zinc-blende InAs [F-43m], Li on In's site; hybrid DFT (HSE06) (remark: a further charge may be stable; this method missed its lab check); highest stable charge: 0.00 e; lowest stable charge: -2 e
hexagonal cadmium monosulfide, substitutional Ta on the Cd site (Ta_Cd); r2SCAN+rVV10 with HSE06 band edges (remark: a further charge may be stable); highest stable charge: 3 e; lowest stable charge: 0.00 e
ferroelectric orthorhombic zirconium(IV) oxide, Li in an interstitial position (Liᵢ); hybrid DFT (HSE06) (remark: the carriers may be the host's own; a lower state may be missing; a further charge may be stable; this method missed its lab check); highest stable charge: 1 e; lowest stable charge: 0.00 e
Al7BN8 [Cm], As on Al's site, an ordered alloy, on the 4b site with 4 N neighbours at a mean 1.90 Å; r2SCAN with HSE06 band edges (remark: a further charge may be stable); highest stable charge: 2 e; lowest stable charge: -2 e
zinc-blende indium monophosphide, W in an interstitial position (Wᵢ); r2SCAN+rVV10 with HSE06 band edges (remark: a lower state may be missing; a charge may not be stable; a further charge may be stable); highest stable charge: 4 e
an adatom of Zr on free-standing monolayer 1T-ZrS2; hybrid DFT (HSE06) (remark: a further charge may be stable); highest stable charge: 2 e; lowest stable charge: -1 e
zircon-type hafnium(IV) silicate, H in an interstitial position (Hᵢ); DD-RSH-CAM (remark: a lower state may be missing; this method missed its lab check); highest stable charge: 1 e; lowest stable charge: -1 e
LiNbO3-type lithium metatantalate, substitutional Ru on the Ta site (Ru_Ta); r2SCAN with HSE06 band edges (remark: a further charge may be stable); highest stable charge: 3 e; lowest stable charge: -3 e
bixbyite In2O3 [Ia-3], Mo on In's site, on the 24d site with 6 O neighbours at a mean 2.19 Å; DD-RSH-CAM (remark: a lower state may be missing; a further charge may be stable); highest stable charge: 3 e; lowest stable charge: 0.00 e
indium aluminum nitride InAl₇N₈ [Cm], Mo in an interstitial position (Moᵢ), alloy with an ordered atomic arrangement; hybrid DFT (HSE06) (remark: a lower state may be missing; a further charge may be stable; this method missed its lab check); highest stable charge: 4 e; lowest stable charge: 0.00 e
an adatom of B on free-standing monolayer 2H-MoS2; dielectric-dependent range-separated hybrid r2SCAN (remark: a charge is only barely stable); highest stable charge: 2 e; lowest stable charge: -1 e
zinc-blende GeSi, substitutional Al on the Si site (Al_Si); r2SCAN with HSE06 band edges (remark: this method missed its lab check); highest stable charge: 0.00 e; lowest stable charge: -1 e
4H-carborundum [P6₃mc], F in an interstitial position (Fᵢ); hybrid DFT (HSE06) (remark: a lower state may be missing; this method missed its lab check); highest stable charge: 1 e; lowest stable charge: -1 e
wurtzite zinc monoxide [P6₃mc], substitutional In on the Zn site (In_Zn); hybrid DFT (HSE06) (remark: a further charge may be stable; this method missed its lab check); highest stable charge: 1 e; lowest stable charge: 0.00 e
rutile tin(IV) oxide, substitutional Mn on the Sn site (Mn_Sn); DD-RSH-CAM (remark: the carriers may be the host's own; a charge may not be stable; this method missed its lab check); highest stable charge: 2 e
wurtzite BeO [P63mc], interstitial Ni; hybrid DFT (HSE06) (remark: a lower state may be missing; a charge may not be stable; a further charge may be stable; the carriers may be the host's own; this method missed its lab check); highest stable charge: 3 e
alpha-Al2O3 [R-3c], Ta on Al's site; hybrid DFT (HSE06); highest stable charge: 2 e; lowest stable charge: -2 e
bixbyite yttrium sesquioxide, substitutional Zn on the Y site (Zn_Y), 24d site, 6-fold O coordination, mean distance 2.28 Å; DD-RSH-CAM (remark: a further charge may be stable; this method missed its lab check); highest stable charge: 2 e
zinc-blende aluminium antimonide, substitutional Si on the Sb site (Si_Sb); hybrid DFT (HSE06) (remark: not checked against measurements); highest stable charge: 0.00 e; lowest stable charge: -1 e
cubic scandium sesquioxide [Ia-3], substitutional P on the O site (P_O); DD-RSH-CAM (remark: a further charge may be stable; this method missed its lab check); highest stable charge: 5 e; lowest stable charge: -1 e
zinc-blende GaSb [F-43m], Zr on Ga's site; r2SCAN+rVV10 with HSE06 band edges (remark: this method missed its lab check); highest stable charge: 1 e; lowest stable charge: -1 e
tetragonal perovskite barium metatitanate, substitutional Zr on the Ba site (Zr_Ba); DD-RSH-CAM (remark: the perfect host is probably unstable at 0 K; a further charge may be stable); highest stable charge: 2 e; lowest stable charge: 0.00 e
2H-WS2 [P63/mmc], Nb on W's site; r2SCAN+rVV10 with HSE06 band edges (remark: a further charge may be stable; this method missed its lab check); highest stable charge: 0.00 e; lowest stable charge: -1 e
Ge₄SSe₃ [P-1], substitutional Zr on the Ge site (Zr_Ge), ordered alloy, Wyckoff position 2i with 1 S and 2 Se neighbors at an average distance of 2.53 Å; hybrid DFT (HSE06) (remark: a lower state may be missing; a further charge may be stable); highest stable charge: 2 e; lowest stable charge: 0.00 e
zinc-blende InSb [F-43m], interstitial N; hybrid DFT (HSE06) (remark: a lower state may be missing; this method missed its lab check); highest stable charge: 1 e; lowest stable charge: 0.00 e
HfZrO4 [Cmmm], Ta on Zr's site; r2SCAN with HSE06 band edges (remark: a further charge may be stable; this method missed its lab check); highest stable charge: 1 e; lowest stable charge: 0.00 e
rock-salt magnesium monoxide, K in an interstitial position (Kᵢ); hybrid DFT (HSE06) (remark: a lower state may be missing; this method missed its lab check); highest stable charge: 1 e; lowest stable charge: 0.00 e
cuprite red copper oxide, substitutional W on the Cu site (W_Cu); hybrid DFT (HSE06) (remark: a charge may not be stable); highest stable charge: 2 e
zinc-blende boron monophosphide, substitutional As on the B site (As_B); r2SCAN with HSE06 band edges (remark: a further charge may be stable); highest stable charge: 2 e; lowest stable charge: 0.00 e
wurtzite GaN [P63mc], interstitial Ti; r2SCAN with HSE06 band edges (remark: a lower state may be missing; a further charge may be stable); highest stable charge: 4 e; lowest stable charge: 0.00 e
beta-Si3N4 [P63/m], C on N's site, on the 2c site with 3 Si neighbours at a mean 1.73 Å; DD-RSH-CAM (remark: this method missed its lab check); highest stable charge: 1 e; lowest stable charge: -1 e
low quartz (silicon(IV) oxide), substitutional As on the Si site (As_Si); r2SCAN with HSE06 band edges (remark: this method missed its lab check); highest stable charge: 1 e; lowest stable charge: -1 e